Within HISS, interstitial H in amorphous InGaZnO4 (cooled at 3 K/ps) (168-atom sample no. 7, Fermi level at the conduction band minimum, against ½H2) (remark: a learned potential made the glass; not checked against measurements) is found to have a formation energy of the energetically most favourable site, charge +1 of -0.47 eV, a minimum E_form over sites (q = -1, non-hydride structures omitted at q = -1) of 0.22 eV and an energy of formation at the most favourable site as a hydroxyl group with two neighbouring trapped electrons (charge -1) of -0.10 eV.